L21 Cu2InLa, spin polarization neglected
functional: r2SCAN meta-GGA
formation energy: -0.3 eV/atom

delafossite AlCuO2 (space group No. 166)
functional: r2SCAN meta-GGA
formation energy: -2.3 eV/atom

ZrNb2C2 (space group P-3m1)
functional: r2SCAN meta-GGA
formation energy: -0.7 eV/atom

K2Pd2Sn (space group P-3m1)
functional: r2SCAN meta-GGA
formation energy: -0.3 eV/atom

BaCN2 (space group R-3c)
functional: r2SCAN meta-GGA
formation energy: -0.9 eV/atom
experiment: BaCN2 (phase not stated): formation enthalpy = -63.6 kcal/mol (298 K)

Na-Au-Bi compound Na3Au2Bi3 (space group No. 63)
functional: r2SCAN meta-GGA
formation energy: -0.3 eV/atom

AlCu2Mg28O32Sb (space group No. 65)
functional: r2SCANh
formation energy: -2.7 eV/atom

HoAu4 (space group I4/m)
functional: r2SCAN meta-GGA
formation energy: -0.6 eV/atom

B2La4N5 (space group No. 12)
functional: r2SCAN meta-GGA
formation energy: -1.5 eV/atom

AsBePSi (space group No. 9)
functional: HSE06 hybrid DFT
formation energy: -0.4 eV/atom

Bi2O5Si (space group No. 36)
functional: r2SCAN meta-GGA
formation energy: -2.0 eV/atom

SrRh4As3 (strontium rhodium arsenide) (space group No. 62)
functional: r2SCAN meta-GGA
formation energy: -0.7 eV/atom

tetragonal O5PV2
functional: r2SCAN meta-GGA
formation energy: -2.5 eV/atom

B2FeO6Tl (space group No. 148)
functional: r2SCAN+U
formation energy: -2.0 eV/atom

LaAgO2 (lanthanum silver oxide) (space group No. 166)
functional: B3LYP
formation energy: -2.5 eV/atom

γ-Bi2O7Sn2
functional: r2SCAN meta-GGA
formation energy: -1.6 eV/atom